Simulation summary

## 1T-titanium diselenide (space group P-3m1, no. 164)
HSE06 with spin-orbit coupling results
separation of the Weyl points nearest the Fermi level by HSE06: 0.00 Å⁻¹
log10 of the conduction electrons per cm³ at 300 K by HSE06: 20.0

## In4GeSb2Te (space group I-42m, no. 121)
HSE06 with spin-orbit coupling results
separation of the Weyl points nearest the Fermi level by HSE06: 0.00 Å⁻¹
log10 of the conduction electrons per cm³ at 300 K by HSE06: 16.3